DFT results

[DD-PBE0 on HSE06 geometries] silicon (Si), Fe-Ga pair (Fe_i–Ga_Si), charge +1, spin 2, about Cs symmetry, nucleus: Fe with 1 Ga at 2.43 Å and 9 Si at 2.46 to 2.89 Å, part of the defect and with the most spin: atomic spin population (Voronoi partitioning) = 2.786 electrons